Within r2SCAN+rVV10, the reaction Br* + H* → HBr(g) (recombinative desorption) at two neighbouring top atoms (Si-Br and Si-H) on otherwise hydrogen-covered (111) surface of silicon (1.15 nm² surface cell) (remark: the saddle covers only part of the step) is found to have a ΔE_ZPE for the activation barrier of -0.15 eV. The reaction Ga-O + H2O → Ga-OH + H-O of one molecule with one Ga-O bond in a-InGaZnO4 (at a representative 1.84 Å Ga–O bond, with the attacked Ga coordinated by 4 O, and the leaving O by 2 Ga and 1 Zn at 115° and 122° to that bond) was studied in r2SCAN+rVV10 (remark: not checked against measurements; a learned potential made the glass; other bonds change too; the search is unsure in glasses with a metal), where its insertion energy of the intact molecule from the gas phase to a site beside the bond in the empty glass equals 0.37 eV. Mg-doped antipolar orthorhombic Pbca Hf0.5Zr0.5O2 with 6.25% Mg on the cation sites and 3.12% charge-compensating O vacancies on the O sites (in-plane cell vectors of the polar phase's (111) plane scaled by 0% biaxial strain, own orientation of lowest energy, one special quasi-random Hf15Zr15Mg2O62 cell) was studied in r2SCAN+rVV10, where its effective coordination number of O equals 3.4 and its average bond length of O equals 2.134 Å. the reaction Sn(OH)3-OSn(OH)3 + CH3COOH (aq, Sn-O cleavage, SnO2 cluster model) (explicit solvation by 3 further H2O, 1 mol dm⁻³ etchant, mechanism in which the metal first coordinates the new ligand) was studied in r2SCAN-D4/SMD//B3LYP-D4 (remark: this method missed its lab check; the metal has fewer neighbors than in many solids, so may react far more easily than its film; the metal may hold too few waters; ωB97M-V's barriers on metals are below measured ones; forms with a further bridge, which can be much lower, were left out), where its Δ‡G at 25 °C (greatest increase from the reactants or any preceding local minimum, counting those off the path) equals 48.2 kJ/mol and its common logarithm of the transition-state theory (TST) rate per bond per second in 1 molar etchant at 25 °C equals 4.3.